Within PBE0-D3(BJ), the gas-phase reaction Co(iPr-amd)2 → Co(iPr-amd)(CH3) + CH3CH(CH3)NC(CH3)NCHCH3 (iPr-amd: N,N'-diisopropylacetamidinate) (remark: not checked against measurements) is found to have a reaction enthalpy at 298 K of 249.2 kJ/mol and a ΔrS at 298 K, 1 bar of 222 J/(mol K).

the gas-phase protolysis Ir(C2H4)2Cp + CH3OH → Ir(C2H4)2(CH3O) + CpH was studied in r2SCAN-D4//ωB97X-D3(BJ) (remark: the same calculation in ωB97M-V missed its lab check on transition metals' reaction enthalpies), where its enthalpy of reaction at 298 K equals 173.8 kJ/mol.